DFT results

amorphous indium gallium zinc oxide with an atomic ratio of In:Ga:Zn = 3:1:2, O atom (bonded to 2 In and 1 Ga; 3.43 Å from the defect) at an O vacancy (charge +2; the missing O was bonded to 1 In, 2 Ga and 1 Zn; nearest metals Zn at 2.0 Å, In at 2.1 Å, Ga at 2.2 Å, Ga at 2.3 Å and In at 3.7 Å)
functional: DFT (r2SCAN)
remark: not checked against measurements; a learned potential made the glass; includes a lasting rearrangement of the glass; without the cell's charged background, about 0.2 eV higher per unit of positive charge; with the core hole its sign may differ
initial-state O 1s binding-energy shift (relative to its element's mean in the defect-free film): -0.08 eV
initial-state O 1s binding-energy shift (relative to the same atom without the defect): 0.33 eV

amorphous Al2O3 film surface with an areal OH density of 7.2/nm², reaction OH* + FC6H4NH2 → C6H5FN* + H2O, 10 Pa gas pressure, 1.11 nm² cell
functional: transition-state theory on r2SCAN+rVV10
remark: this method missed its lab check on sticking probabilities; one patch of a glass that a learned potential made; the slab has a lower form
Arrhenius activation energy of the reaction from the adsorbed state (250 °C): 1.43 eV
log10 of the prefactor of the reaction from the adsorbed state in s⁻¹ (250 °C): 12.4
log10 of the rate constant of the reaction from the adsorbed state in s⁻¹ (250 °C): -1.4
log10 of the reverse rate constant in s⁻¹ (250 °C): 8.7
log10 of the reaction probability per collision (250 °C): -7.2